| crystal | space group | system | method | index of refraction at λ = 248 nm (HSE06) | optical birefringence at a wavelength of 248 nm based on the HSE06 electronic structure |
|---|---|---|---|---|---|
| trigonal CuTe₂Y | P3m1, no. 156 | wavelength: 248 | HSE06 | 2.47 | 0.025 |